Crystal  Space group  Case  Functional  Result
Al1 Ga1 N2 Ti4  P-6m2, hexagonal  neutral vacant Ti site (site 2 of 2), 32-atom cell  r2SCAN+SOC  density of states N(E) averaged over approximately EF ± 0.4 eV 0.387 states/eV per atom
Ir1 Mg1 Pt1 Zn1  F-43m, cubic  Pt-site Ag, 1 in 8  r2SCAN+D3(BJ)  density of states N(E) averaged over approximately EF ± 0.4 eV 0.260 states/eV per atom
Cu2 Ti1  Cmcm, orthorhombic  (100) facet, 11.8 Å film  HISS  density of states N(E) averaged over approximately EF ± 0.4 eV 0.600 states/eV per atom
La1 Sc6 Y1  P-6m2, hexagonal  -  MS0  density of states N(E) averaged over approximately EF ± 0.4 eV 1.578 states/eV per atom
Cu1 Rh3 Sc4  P4/mmm, tetragonal  -  HSE  density of states N(E) averaged over approximately EF ± 0.4 eV 0.337 states/eV per atom
Cu3 Sn1  P6_3/mmc, hexagonal  Sn-site Fe, 1 in 6  HSE  density of states N(E) averaged over approximately EF ± 0.4 eV 0.239 states/eV per atom; spin polarization near the Fermi level -6.50 %; net spin magnetization integrated over the cell 3.543 μB; maximum spin magnetic moment on a single atom 3.553 μB
B1 Se3 Te4 Y8  R-3m, rhombohedral  Te-site I (site 1 of 2), 1 in 8  r2SCAN+SOC  density of states N(E) averaged over approximately EF ± 0.4 eV 0.362 states/eV per atom
Ca2 Ga1 Pt4 Sn3  P-4m2, tetragonal  neutral Ca self-interstitial, 30-atom cell  r²SCAN  density of states N(E) averaged over approximately EF ± 0.4 eV 0.387 states/eV per atom
Co8 Hf2 Nb1 Sc1  R3m, rhombohedral  Co-site Rh (site 2 of 4), 1 in 24  GAM  density of states N(E) averaged over approximately EF ± 0.4 eV 1.363 states/eV per atom
TiNi2Cu  P4/mmm  -  HSE  density of states N(E) averaged over approximately EF ± 0.4 eV 0.295 states/eV per atom
Mg1 Ti1 Zn6  P4/mmm, tetragonal  Mg-site Ca, 1 in 4  r²SCAN  density of states N(E) averaged over approximately EF ± 0.4 eV 0.560 states/eV per atom
Al1 Ca2 Ge4 Pt3  P-4m2, tetragonal  neutral vacant Pt site (4-fold site), 30-atom cell  GGA-PBEsol  density of states N(E) averaged over approximately EF ± 0.4 eV 0.403 states/eV per atom
Ag1 Au1 In2 Ni1  P3m1, trigonal  neutral Ag-on-Au antisite, 30-atom cell  DFT-LDA  density of states N(E) averaged over approximately EF ± 0.4 eV 0.488 states/eV per atom
Co4 Pd1 Pt3  P4/mmm, tetragonal  Co-site Ga (next to 4 Co, 4 Pd and 4 Pt), 25% Ga  GGA-PBEsol  density of states N(E) averaged over approximately EF ± 0.4 eV 1.030 states/eV per atom; spin polarization near the Fermi level -61.73 %; net spin magnetization integrated over the cell 6.73 μB; maximum spin magnetic moment on a single atom 1.921 μB
Ti2AlC MAX phase  P63/mmc  Pt substituting for Al, 1 in 8  r2SCAN-L  density of states N(E) averaged over approximately EF ± 0.4 eV 0.510 states/eV per atom
Ni2SnSb  Pmmn  Al substituting for Sb, 1 in 8  GGA-PBEsol  density of states N(E) averaged over approximately EF ± 0.4 eV 0.478 states/eV per atom
Sb6 Sc5 Zr1  C2/m, monoclinic  neutral vacant Sc site (site 2 of 3), 48-atom cell  r2SCAN+D3(BJ)-ATM  density of states N(E) averaged over approximately EF ± 0.4 eV 0.223 states/eV per atom
Nb2 Pd1 Se6  C2/m, monoclinic  neutral Nb self-interstitial, 27-atom cell  HSE  density of states N(E) averaged over approximately EF ± 0.4 eV 0.221 states/eV per atom
C8 Ta7 V1  P-1, triclinic  C-site Si (site 4 of 4), 1 in 16  N12  density of states N(E) averaged over approximately EF ± 0.4 eV 0.344 states/eV per atom
Sc3 Te1  Cmcm, orthorhombic  -  LAK  density of states N(E) averaged over approximately EF ± 0.4 eV 0.957 states/eV per atom
palladium (Pd)  Fm-3m, cubic  substitutional Re, 3.7% Re  HSE  density of states N(E) averaged over approximately EF ± 0.4 eV 1.080 states/eV per atom
C3 Hf3 Mo1 N1  Amm2, orthorhombic  -  TPSS  density of states N(E) averaged over approximately EF ± 0.4 eV 0.326 states/eV per atom
S8 Sn1 Zr4  R-3m, rhombohedral  -  HSE  density of states N(E) averaged over approximately EF ± 0.4 eV 0.316 states/eV per atom
Ga1 Mg3 Pd1  Pmmn, orthorhombic  -  HSE  density of states N(E) averaged over approximately EF ± 0.4 eV 0.309 states/eV per atom